Computed values

crystal; space group; case; functional; result
TaAg3SSe3; R3m; -; r²SCAN; theoretical electronic band gap 1.88 eV
rhombohedral LaAlO3; R-3c; -0.8% uniaxial strain along [0001]; r²SCAN; "elastic strain energy 0.869 meV per atom; uniaxial tensile stress (negative in compression) -3.196 GPa"